Simulation summary

With hybrid DFT (HSE06), we obtain for ScAlCO in No. 166 a computed electronic band gap of 1.19 eV. Calculations on Be4Te3Se in No. 121 with hybrid DFT (HSE06) yield a computed electronic band gap of 2.74 eV. With hybrid DFT (HSE06), we obtain for Zn3MnS4 in No. 156 a computed electronic band gap of 3.40 eV. Calculations on Mg2TeS in I-42d with r2SCAN+rVV10 yield a computed electronic band gap of 3.11 eV. With hybrid DFT (HSE06), we obtain for Ni(N2H5)2(SO4)2 in P-1 a computed electronic band gap of 5.53 eV. Calculations on Li4Mn2Si3O10 in No. 15 with r2SCAN+U yield a computed electronic band gap of 3.40 eV. With hybrid DFT (HSE06), we obtain for Sr3Ta2O8 in No. 166 a computed electronic band gap of 5.74 eV. Calculations on Heusler Fe2MnAl in No. 225 (spin-paired calculation) with DFT (r2SCAN) yield a computed electronic band gap of 0.00 eV.